Calculated properties

formula, space group, system, theory, remark, net magnetic moment μ [μB/atom]
monoclinic AgMnO2, C2/m, "(100) surface plane, 10.7 Å thick film", LDA, not the ground state, 1.00
trigonal Cs2SrMnBr6, P-3m1, "(10-10) surface plane, 6.7 Å thick film", HISS, -, 0.50
FePt4Pd, P4/mmm, "(110) surface, 7.7 Å film", r2SCAN, -, 0.77
YVGe, P4/nmm, "(100) surface, 5.8 Å film", PBEsol, -, 0.13
Co3Ni, I4/mmm, "(100) surface, 3.5 Å film", HSE06, -, 1.66
HfTiNiSi3, Amm2, "(010) surface, 3.7 Å film", mBEEF, -, 0.36
hexagonal GdPt2In, P63/mmc, "(10-10) surface plane, 11.8 Å thick film", r2SCAN, -, 1.81
orthorhombic AgCo2NiF8, Cmmm, "(100) surface plane, 9.9 Å thick film", r2SCAN+rVV10, not the ground state, 0.75